Within r2SCAN molecular dynamics, the recoil ejection of SiBr from the surface of H-passivated Si(111) (one H per top-layer Si) after substitution of Br for H at 0.9 nm⁻² (single trajectory, recoil energy 18.78 eV, whole SiBr group kicked along the outward surface normal, 3 Si–Si bonds to the surface, group's Si atom 2.26 Å below the topmost atom, 1.15 nm² cell, 0 K) is found to have a change in potential energy ΔU at t = 9.09 fs of 0.88 eV, a change in potential energy ΔU at t = 18.56 fs of 2.73 eV, a change in potential energy ΔU at t = 28.31 fs of 4.48 eV, a change in potential energy ΔU at t = 38.43 fs of 5.66 eV, a change in potential energy ΔU at t = 50.73 fs of 6.79 eV and a change in potential energy ΔU at t = 61.79 fs of 7.85 eV.